- VMoN$_2$ (P$\bar{3}$m1, #164), +3% uniaxial strain along [0001], other dimensions held: rSCAN near-Fermi-level density of states (DOS, window half-width ≈ 0.2 eV) 0.503 states/eV per atom, mean Fermi velocity ⟨v$_F$⟩ 4.812 10⁵ m/s
- ZrTaWN$_3$ (P3m1, #156), at 5 GPa: LAK theoretical E$_g$ 0.0 eV
- CaIn$_2$ (P6$_3$/mmc, #194), -2.4% biaxial strain in the (0001) plane: revTPSS near-Fermi-level density of states (DOS, window half-width ≈ 0.2 eV) 0.156 states/eV per atom
- GdBi$_2$O$_4$I (P4/mmm, #123), at 6 GPa: DFT-PBEsol magnetization M 0.9 Bohr magnetons per atom
- sulfur (C2/m, #12): DFT-PBEsol calculated density 3.149 g/cm^3, mean NN distance 2.361 Å, lattice parameter a 6.263 Å, lattice constant b 3.447 Å, c-axis lattice parameter 4.707 Å, β (conventional cell) 93.51 degrees [observed: S (S8 molecular solid, Fddd): density = 2.07 g/cm³ (298 K)]
- rutile tin dioxide, +2% uniaxial strain along [100]: DFT-PBEsol hole conductivity effective mass (directional harmonic mean) 1.583 mₑ, ΔE vs. the undeformed cell 1.589 meV/atom, applied uniaxial stress (σ > 0 for tension) 2.223 GPa
- FeCoB$_2$ (Amm2, #38): DFT-r2SCAN magnetization M 0.3 Bohr magnetons per atom
- ZnSnS$_2$ (P4mm, #99): rev-vdW-DF2 near-Fermi-level density of states (DOS, window half-width ≈ 0.2 eV) 0.179 states/eV per atom, mean Fermi velocity ⟨v$_F$⟩ 4.180 10⁵ m/s